First-principles data

crystal  symmetry  case  method  remark  result
SiHI2 adsorbed on Si-terminated MnP-type RhSi(011) (axes b < a < c) precovered with 4.4 CH2CHCH2 per nm²  -  1.58 nm² cell  r2SCAN+rVV10//rev-vdW-DF2  the same calculation in rev-vdW-DF2 missed its lab check on clean surfaces; the layer rearranges into a higher form than its reference, and a lower one may exist; an adsorbed state may be short-lived  change in adsorption energy relative to the clean surface (positive = weaker binding) 1.10 eV
gas-phase adduct of MoBr₄ with Si₂Cl₆ preceding the silylation step that forms Mo(SiCl₃)Br₃ and SiBrCl₃  -  multiplicity = 3  PW6B95-D3(BJ)//ωB97X-D3(BJ)  not checked against measurements  enthalpy relative to the separated reactants at 298 K -19.6 kJ/mol
beta-Ga₂O₃  -  Mg–S complex (Mg_{Ga}–S_{O}), most stable geometry for each charge state  r2SCAN  the pair may not be bound; not checked against measurements  P_min (q = -1, EF at VBM), lowest principal value of the elastic dipole tensor Pij (P > 0 for expansion) 12.9 eV; elastic dipole P_mid (intermediate eigenvalue, positive for outward expansion of the crystal), charge -1, EF = VBM 15.3 eV; P1 in the -1 charge state for EF = Ev (elastic dipole principal values ordered P1 ≥ P2 ≥ P3, positive for dilatation of the crystal) 21.4 eV
a-InGaZnO (In:Ga:Zn = 1:4:1)  -  O atom (bonded to 1 In, 1 Ga and 1 Zn at 1.83 to 2.08 Å), undefected host, quenched structure no. 8  r2SCAN with semicore states  such values missed their lab check; a learned potential made the glass  ¹⁷O quadrupole coupling C_Q (eQV_zz/h) 5.65 MHz
clean MgO(100)  -  C atom (bonded to 3 H and C; one of 3 alike) of intact adsorbed AlEt3, adsorption density 0.71 nm⁻²  HSE06 ΔSCF on r2SCAN+rVV10 geometries  its lab check passed, but had no case like this  EB(C 1s) (adsorbate-free surface E_vac = 0, calibrated to one experimental line) 288.91 eV
single Ir adatom on monolayer MoS₂ under 1.5% of biaxial tension  -  -  transition-state theory on rev-vdW-DF2 with r2SCAN+rVV10's prefactor  the same calculation in r2SCAN+rVV10 missed its lab check on barriers  rate constant k_hop(25 °C) per path, easiest direction 0.00022 s⁻¹; rate constant k_hop(100 °C) per path, easiest direction 0.39 s⁻¹; rate constant k_hop(250 °C) per path, easiest direction 2000 s⁻¹; rate constant k_hop(400 °C) per path, easiest direction 230000 s⁻¹
HfZrO₄  #7  La–vacancy complex (La_{Zr}–Vac_{O}), O position, neighbour shell 1 Hf + 2 Zr averaging 2.11 Å, spin moment 0 μB at q = +1, 1 μB at q = 0  r2SCAN  such values missed their lab check  relaxation energy in charge state +1, from the equilibrium geometry of charge state 0 1.04 eV; electron–phonon coupling strength (Huang–Rhys factor) in charge state +1, from the geometry of charge state 0 31; effective phonon energy at charge +1, +1/0 configuration coordinate 27 meV; relaxation energy in charge state 0, from the equilibrium geometry of charge state +1 1.06 eV; electron–phonon coupling strength (Huang–Rhys factor) in charge state 0, from the geometry of charge state +1 30; effective phonon energy at charge 0, +1/0 configuration coordinate 29 meV
reaction AlH3(N(CH3)3)* → AlH2(N(CH3)3)* + H* on Al-terminated RuAl(100) precovered with 1.9 chd per nm²  -  1.61 nm² cell, chd: 1,3-cyclohexadiene  harmonic transition-state theory on r2SCAN+rVV10//rev-vdW-DF2  the same calculation in rev-vdW-DF2 missed its lab check on clean surfaces' barriers; may be too fast, as any rise to the separated fragments isn't counted  log10(k1/s⁻¹), forward step, T = 200 °C 4.6; log10(k1/s⁻¹), forward step, T = 300 °C 6.2; log10(k1/s⁻¹), forward step, T = 400 °C 7.2; log10 γ (reaction probability per gas-phase collision with the surface, no blocking by the layer, 300 °C) 0.0